Simulation summary

formula, space group, system, method, remark, result
c-silicon, -, "(V_Si–Sb_Si) defect complex, charge 0, spin 1/2, about Cs symmetry, nucleus: Sb with 3 Si at 2.57 to 2.59 Å, part of the defect, 3.58 Å from the atom with the most spin", DD-PBE0 on HSE06 geometries, the ground state is unsure, quadrupole coupling eQVzz/h of ¹²¹Sb 177 MHz; net spin on the atom (in its Voronoi cell) 0.022 electrons
gaseous TeO2F2, -, name: difluorodioxotellurium, CCSD(T)//ωB97X-D3(BJ), -, adiabatic electron affinity 3.09 eV
gas-phase reaction SnCl3I → SnCl2I + Cl, -, -, ωB97M(2)//PBE0-D3(BJ), -, bond dissociation enthalpy at 298 K 346.2 kJ/mol
diffusion of the Co vacancy along the coincidence interface of Si-terminated CoSi2(111) with Si-terminated 3C-SiC(111), -, "commensurate 9:13 interface supercell, rotated 13.9°, SiC strained 1.5%/1.5%", DFT (PBEsol), the same calculation in r2SCAN missed its lab check; an idealized interface, "migration barrier (along [-101]) 2.53 eV; migration barrier (along [1-21]) 2.53 eV; migration barrier in the easiest direction minus the bulk's -0.03 eV; migration barrier in the easiest direction minus the bulk's, plus the segregation energy -0.84 eV"
gaseous Ca(allyl)2, -, name: bis(allyl)calcium, ωB97M-V//ωB97X-D3(BJ), -, Ca 4s share of the extra electron's orbital in the relaxed anion 59 %; share of the extra electron's orbital in the relaxed anion that lies outside the free atoms' occupied shells 35 %; root-mean-square radius of the extra electron's orbital in the relaxed anion 3.4 Å
vacuum-separated ZrO2 (110) slab containing 8 cation planes and constructed from the non-centrosymmetric orthorhombic structure (space group Pca2_1), -, "polar axis [001], H2O-covered surfaces (4 H2O/37 Å² each)", r2SCAN+rVV10, not checked against measurements; some molecules are loosely bound and turn easily; sensitive to the arrangement of H; the k-mesh can miss a band edge, ionisation energy (mean of both faces) 6.86 eV; electron affinity (mean of both faces) 2.33 eV; computed band gap (counting any surface states) 4.5 eV
gas-phase reaction Pt(MeCp)(CH3)3 → Pt(CH3)2 + cyclo[C(CH3)CH(CH3)CHCHCH], -, -, transition-state theory on PBE0-D3(BJ) with Lindemann falloff, the same calculation in ωB97M-V missed its lab check on main-group rates, "log10 of the rate constant in s⁻¹ (300 °C, in 100 Pa of N2) -4.6"
gaseous WH⁺, -, "quintet, cation of: tungsten monohydride", ωB97X-D3(BJ), -, Hirshfeld charge on the W atom 1.02 e; Hirshfeld charge on the H atom -0.02 e; Hirshfeld spin population on the W atom 3.99; Hirshfeld spin population on the H atom 0.01
pair of neutral F and Cs atoms in vacuum, -, "lowest-lying state found, measured from the free-atom dissociation limit", scalar-relativistic CCSD(T), not checked against measurements, interaction energy (1.1 Å apart) 46.37 eV; interaction energy (1.2 Å apart) 27.44 eV; interaction energy (1.3 Å apart) 15.93 eV; interaction energy (1.4 Å apart) 8.759 eV; interaction energy (1.5 Å apart) 4.107 eV; interaction energy (1.6 Å apart) 0.968 eV
GaAs(110) surface without adsorbates, -, "reaction SiMe3(NMe2) → SiMe3* + NMe2* (dissociative adsorption), surface supercell of 1.35 nm²", r2SCAN+rVV10, this method missed its lab check on barriers, activation barrier (from the adsorbed state) 1.34 eV; transition-state energy (relative to the separated reactants) 0.28 eV; reverse barrier 0.86 eV; overall barrier (largest rise from any state to a later one) 1.34 eV
amorphous phase of InGaZnO4 (3 K/ps quench), -, "Ga atom (bonded to 5 O at 1.86 to 2.08 Å), quenched structure 7, no defects", HSE06 on r2SCAN geometries, such values missed their lab check; a learned potential made the glass, quadrupole coupling C_Q of ⁷¹Ga 20.1 MHz
carbon, Fd-3m, "As solute atom at an C lattice site, coherent TB on (111),, defect charge 0, associated charge carrier included, high-doping limit", r2SCAN meta-GGA, not checked against measurements, "segregation energy (on the site nearest the fault plane, negative if bound) -0.149 eV"
gas-phase ion-pair formation e⁻ + RuEt(CO)2 → RuEt(CO)⁻ + CO⁺ + e⁻, -, -, ωB97M-V//ωB97X-D3(BJ), "not checked against measurements; unsure, as CCSD(T) disagrees; a ground state's spin is unsure", thermochemical threshold energy at 0 K 15.26 eV
Si4O5N2 layer on the (001) surface of silicon, -, O atom (bonded to 2 Si at 1.61 to 1.65 Å with an angle of 140°; 3.2 Å from the defect's centre; 0.5 Å into the amorphous Si4O5N2 from the interface) at interstitial H (charge -1; 0.7 Å into the Si from the interface) in a stack, PBEsol ΔSCF on HSE06 geometries, atoms' shifts narrowly missed their lab check; one small model of the interface, core-level O 1s binding-energy shift (relative to the mean line inside the amorphous Si4O5N2 without the defect) -1.09 eV; initial-state part of the O 1s shift (relative to the mean line inside the amorphous Si4O5N2 without the defect) -0.28 eV; final-state (screening) part of the O 1s shift (relative to the mean line inside the amorphous Si4O5N2 without the defect) -0.81 eV
zircon-type hafnium silicate, -, "(H_i–V_O) defect complex, charge 0, spin 1/2, about Cs symmetry, nucleus: Si with 4 O at 1.62 to 1.63 Å, 3.6 Å from the atom with the most spin", HSE06 hybrid DFT, this charge is never the stable one; the isotropic part lacks core polarization, principal ²⁹Si hyperfine value (smallest in size) -47.4 MHz; principal ²⁹Si hyperfine value (middle in size) -47.6 MHz; principal ²⁹Si hyperfine value (largest in size) -50.6 MHz
H2 adsorbed on bare Ti(0001), -, "coverage 0.84 per nm², reacted: split into 2 × H (on Ti), 1 H-H bond opened", RPBE, the same calculation in r2SCAN+rVV10 missed its lab check; the slab's magnetism is unchecked; other products may be lower, reactive adsorption energy from the gas (negative if exothermic) -1.79 eV
Mo(110) with one Mo atom 2.1 Å below the surface replaced by C, -, structural relaxation displaces carbon from the site, r2SCAN+rVV10 on rescaled rev-vdW-DF2 geometries, the same calculation in rev-vdW-DF2 missed its lab check on pure metals; a host atom moved far off its site, "substitution energy (C taken from gaseous CH4 minus 2 H2, Mo returned to solid Mo) 3.52 eV; segregation energy (from the like site 4.4 Å deep, negative if this site is favored) -0.61 eV"
P42/nmc tetragonal ZrO2 containing 6.25% yttrium and 6.25% niobium on the metal sites, -, "stress-free, Zr28Y2Nb2O64 SQS supercell, one configuration", r2SCAN+rVV10, -, effective coordination number of O 3.2; mean bond length of O 2.145 Å
niobium arsenide, I41md, "freestanding NW (wire axis ∥ [100], D = 0.62 nm), 6 atoms per unit cell, composition Nb3As3", PBEsol on rescaled r2SCAN geometries, not checked against measurements, excess energy over the bulk crystal (0 K) 1.055 eV/atom; excess energy per nominal surface area (0 K) 1.52 J/m²
the gas-phase reaction Hf(iBu)(NMe2)3 → HfH(NMe2)3 + Me2C=CH2, -, -, PBE0-D3(BJ), not checked against measurements, reaction enthalpy at 298 K 109.0 kJ/mol; reaction entropy at 298 K and 1 bar 170 J/(mol K)
gaseous NbF4(SH), -, -, PBE0-D3(BJ), -, shortest Nb-F distance (centre to ligand) 1.837 Å; longest Nb-F distance (centre to ligand) 1.860 Å; Nb-S distance (centre to ligand) 2.364 Å; intrinsic atomic orbital charge on the central Nb 1.97 e; Bader charge on the central Nb 2.89 e
Ge-doped monoclinic Hf0.25Zr0.75O2 (P21/c) with 3.12% of cation sites substituted, -, "stress-free, Zr24Hf7GeO64 SQS supercell, one configuration", r2SCAN+rVV10, -, mean Bader charge of Ge 2.51 e; mean Bader charge of Zr 2.68 e; mean Bader charge of Hf 2.72 e; mean Bader charge of O -1.34 e
the reaction MoCl* → Mo* + Cl* on Si-terminated Mo5Si3(110), -, -, rev-vdW-DF2, -, Mo-Cl distance in the transition state (breaking bond) 3.58 Å; magnitude of the transition state's imaginary frequency (rigid slab) 27 cm-1; net Bader charge on the adsorbate in the transition state -0.63 e; zero-point correction to the forward barrier -0.01 eV
the gas-phase reaction W(C2Me2)(CO)5 → W(C2Me2)(CO)4 + CO, -, C2Me2: 2-butyne, ωB97M-V//PBE0-D3(BJ), this method missed its lab check, bond dissociation enthalpy at 298 K 63.5 kJ/mol; Gibbs energy of reaction at 298 K and 1 bar 20 kJ/mol; Gibbs energy of reaction at 500 K and 1 bar -9 kJ/mol; Gibbs energy of reaction at 700 K and 1 bar -37 kJ/mol